DFT results

According to r²SCAN+rVV10, In,Ta co-doped antipolar orthorhombic Pbca Hf₀.₅Zr₀.₅O₂ with 3.12% In and 3.12% Ta on the cation sites (stress-free, Hf₁₅Zr₁₅InTaO₆₄ SQS supercell, one configuration) has an effective coordination number (ECN) of In of 6.8, a mean In bond length of 2.205 Å, an effective coordination number (ECN) of Hf of 6.8, a mean Hf bond length of 2.135 Å, an effective coordination number (ECN) of Zr of 6.8 and a mean Zr bond length of 2.147 Å.

According to r²SCAN+rVV10, In-doped monoclinic ZrO₂ (P21/c) with In on 12.5% of cation sites and charge-compensating vacancies on 3.12% of O sites (stress-free, Zr₂₈In₄O₆₂ SQS supercell, one configuration) has an effective coordination number (ECN) of In of 6.0, a mean In bond length of 2.172 Å, an effective coordination number (ECN) of Zr of 6.5, a mean Zr bond length of 2.135 Å, an effective coordination number (ECN) of O of 3.4 and a mean O bond length of 2.140 Å.

At the r²SCAN+rVV10 level, In,Nb co-doped antipolar orthorhombic Pbca ZrO₂ with 3.12% In and 3.12% Nb on the cation sites (stress-free, Zr₃₀InNbO₆₄ SQS supercell, one configuration) shows an effective coordination number (ECN) of In of 6.8, a mean In bond length of 2.209 Å, an effective coordination number (ECN) of Zr of 6.8, a mean Zr bond length of 2.149 Å, an effective coordination number (ECN) of Nb of 6.6 and a mean Nb bond length of 2.050 Å.

At the r²SCAN+rVV10 level, polar orthorhombic (Pca21) Hf₀.₅Zr₀.₅O₂ with In on 12.5% of the cation sites and Ta on 12.5% of the cation sites (stress-free, Hf₁₂Zr₁₂In₄Ta₄O₆₄ SQS supercell, one configuration) shows an effective coordination number (ECN) of In of 6.5, a mean In bond length of 2.192 Å, an effective coordination number (ECN) of Hf of 6.7, a mean Hf bond length of 2.131 Å, an effective coordination number (ECN) of Zr of 6.7 and a mean Zr bond length of 2.142 Å.